We ran HSE06 hybrid DFT on tetragonal AgCCa2Ir [P4/mmm, tetragonal] (remark: without LO-TO splitting) and found that its highest optical phonon frequency at Γ is 787 cm-1.
When tetragonal GaLiS2 [I-42d, tetragonal] is calculated with r2SCAN meta-GGA (remark: without LO-TO splitting), the highest optical phonon frequency at Γ is 380 cm-1.